Computed values

Ir₄VMg₃ [R3̄m] was studied in DFT (r2SCAN) (remark: doubtful), where its formation energy per atom equals -0.52 eV atom⁻¹. Within WC, WMo [Cmm2] (+2% biaxial strain in the (001) plane) is found to have a near-Fermi-level density of states (DOS, window half-width ≈ 0.2 eV) of 0.575 states/eV per atom, a strain energy per atom of 18.34 meV per atom and a ⟨σ∥⟩ (tension positive) of 8.934 GPa. Within BEEF-vdW, Cu₃AsS₄ [P4̄3m] (ε_biax = -2.4% in the (001) plane, all other strains zero) is found to have a near-Fermi-level density of states (DOS, window half-width ≈ 0.2 eV) of 0.333 states/eV per atom, a strain energy per atom of 10.87 meV per atom and a ⟨σ∥⟩ (tension positive) of -3.896 GPa. Within G0W0+BSE, SnSi4O9 [C2] (at 4.5 GPa) is found to have a binding energy E_bind of the lowest momentum-direct exciton of 0.724 eV, a lowest dipole-allowed exciton energy of 4.680 eV and a n_BSE(589 nm) of 1.910. C₁₇H₁₅PO₄ [P1] was studied in DFT (LDA) (remark: doubtful: it includes the strain energy of another functional's geometry), where its formation energy per atom equals -0.30 eV atom⁻¹. Within DFT-PBEsol, Co₄FeCr₃ [I4/mmm] (-3% isotropic strain within the (001) plane) (remark: doubtful) is found to have a cell volume per atom of 10.1 Å³/atom. Within HSE06+D3, R-13 [Cmc2₁] (at 4 GPa) is found to have a lowest zone-centre optic mode frequency (negative when imaginary) of 51.58 cm⁻¹. Within DFT-PBEsol, Ni₂Mn₂PtFe₂ [C2/m] is found to have a mean Mn-site bond distance (CN = 12) of 2.574 Å.